First-principles data

1. amorphous Al2O3 with 7.2 OH/nm², reaction C8H11O3Si* + H2 → C8H12O3Si + H* at a full inhibitor layer of trimethoxy(phenyl)silane (bound by SiPh(OMe)3 + H* → SiC8H11O2* + CH4O; 1.8 per nm²), 1.11 nm² slab cell, gas phase at 10 Pa: transition-state theory on HSE06-D3(BJ)//r2SCAN+rVV10 (remark: r2SCAN+rVV10 missed its lab check on layers' densities and losses; crowded by its periodic images; one patch of a glass that a learned potential made; the slab has a lower form; with estimated vibrations) Arrhenius E_a of the reaction from the adsorbed state at 250 °C 1.71 eV, lg(k/s⁻¹) for the reaction starting from the adsorbed state, 250 °C -5.9, log10 of the reaction probability at 250 °C -24.8
2. a-SiO2:OH (4.1 per nm²) with O-Ru(cymene)(chd·H)* from the O-H* + Ru(cymene)(chd) step, reaction Ru(cymene)(chd·H)* + H2 → Ru(chd·H)(H2)* + cymene (with further changes of bonds), 1.45 nm² slab cell, gas phase at 10 Pa: transition-state theory on HSE06-D3(BJ)//r2SCAN+rVV10 (remark: not checked against measurements; a lower path may exist; one patch of a glass that a learned potential made; the precursor's own reaction is doubtful; the saddle covers only part of the step; the slab has a lower form; with estimated vibrations) Arrhenius E_a of the reaction from the adsorbed state at 250 °C 1.25 eV, lg(k/s⁻¹) for the reaction starting from the adsorbed state, 250 °C -0.4, log10 of the reaction probability at 250 °C -11.9
3. OH-terminated monoclinic HfO2(-111) (2.3 terminal and 2.3 bridging OH nm⁻²), reaction Ru(tmm)(CO)3 → Ru(tmm)(CO)2* + CO (Ru(tmm)(CO)3 = tricarbonyl(trimethylenemethane)ruthenium), 1.31 nm² slab cell, gas phase at 10 Pa: transition-state theory on r2SCAN+rVV10 (remark: this method missed its lab check on sticking probabilities) Arrhenius E_a of the reaction from the adsorbed state at 250 °C 1.48 eV, log10 of the prefactor of the reaction from the adsorbed state in s⁻¹ at 250 °C 13.0, lg(k/s⁻¹) for the reaction starting from the adsorbed state, 250 °C -1.2, common logarithm of the rate coefficient for the reverse process (per second) at 250 °C 9.6, log10 of the reaction probability at 250 °C -10.9
4. bare TiN(100), reaction [C4H9S]* + GaCl3 → Cl* + [C4H9S]GaCl2 at a full inhibitor layer of butanethiol (bound by BuSH → C4H9S* + ½ H2; 5.6 per nm²), 1.78 nm² cell, gas at 10 Pa: transition-state theory on optB88-vdW//r2SCAN+rVV10 (remark: not checked against measurements; from a constrained structure, not a true saddle; the reference layer relaxed to a lower form; the top may be a constrained point on the way into the layer; with estimated vibrations) Arrhenius E_a of the reaction from the adsorbed state at 250 °C 1.50 eV, lg(k/s⁻¹) for the reaction starting from the adsorbed state, 250 °C -2.4, log10 of the reaction probability at 250 °C -15.2
5. Si(100)-(2×1) surface with one OH and one H per dimer and all OH groups aligned on one side of the row, reaction Ru(dmbd)(CO)3 → Ru(dmbd)(CO)2* + CO (Ru(dmbd)(CO)3 = tricarbonyl(2,3-dimethylbutadiene)ruthenium), 1.18 nm² slab cell, gas phase at 10 Pa: transition-state theory on r2SCAN+rVV10 (remark: this method missed its lab check on sticking probabilities; with estimated vibrations) Arrhenius E_a of the reaction from the adsorbed state at 250 °C 1.69 eV, log10 of the prefactor of the reaction from the adsorbed state in s⁻¹ at 250 °C 13.2, lg(k/s⁻¹) for the reaction starting from the adsorbed state, 250 °C -3.1, common logarithm of the rate coefficient for the reverse process (per second) at 250 °C 10.5, log10 of the reaction probability at 250 °C -15.6
6. bare copper(111), reaction HfI4 → HfI3* + I* at a full inhibitor layer of butylphosphonic acid (bound by BuPO3H2 → PC4H10O3* + ½ H2; 5.4 per nm²), 1.48 nm² slab cell, gas phase at 10 Pa: transition-state theory on optB88-vdW//r2SCAN+rVV10 (remark: not checked against measurements; a higher saddle may lie on the way; a surface atom is drawn up, over an unknown barrier; an inhibitor lifts off the surface, over an unknown barrier; an unconfirmed saddle; includes a rearrangement of the surface; the inhibitors move aside, over an unknown barrier; with estimated vibrations) Arrhenius E_a of the reaction from the adsorbed state at 250 °C 0.14 eV, lg(k/s⁻¹) for the reaction starting from the adsorbed state, 250 °C 11.4, lg(r_f / s⁻¹) per site, reverse reaction excluded, T = 250 °C 1.4
7. bare W(110), reaction WF6 → WF5* + F*, 1.13 nm² cell, gas at 10 Pa: transition-state theory on optB88-vdW//r2SCAN+rVV10 (remark: r2SCAN+rVV10 missed its lab check on sticking probabilities; a lower, reacted state exists) Arrhenius E_a of the reaction from the adsorbed state at 250 °C 0.09 eV, lg(k/s⁻¹) for the reaction starting from the adsorbed state, 250 °C 11.4, common logarithm of the rate coefficient for the reverse process (per second) at 250 °C -1.6, log10 of the reaction probability at 250 °C 0.0
8. amorphous MoO3 with 4.1 OH per nm² (a model of molybdenum's native oxide), carrying the product of O-H* + MoO2(acac)2 → O-MoO2(acac)* + Hacac, reaction MoO2(acac)* + H2 → MoHO2* + Hacac, 1.46 nm² slab cell, gas phase at 10 Pa: transition-state theory on optB88-vdW//r2SCAN+rVV10 (remark: not checked against measurements; from a constrained structure, not a true saddle; one patch of a glass that a learned potential made; the precursor's own reaction is doubtful; with estimated vibrations) Arrhenius E_a of the reaction from the adsorbed state at 250 °C 1.49 eV, lg(k/s⁻¹) for the reaction starting from the adsorbed state, 250 °C -3.1, log10 of the reaction probability at 250 °C -19.1
9. bare Ru(0001), reaction HfCl4 → HfCl4* (between the inhibitors) at a full inhibitor layer of ethanol (bound by EtOH → C2H5O* + ½ H2; 5.7 per nm²), 1.57 nm² cell, gas at 10 Pa: transition-state theory on r2SCAN+rVV10 (remark: not checked against measurements; from a constrained structure, not a true saddle; the inhibitors move aside, over an unknown barrier; the top may be a constrained point on the way into the layer; with estimated vibrations) Arrhenius E_a of the reaction from the adsorbed state at 250 °C 0.25 eV, lg(k/s⁻¹) for the reaction starting from the adsorbed state, 250 °C 9.7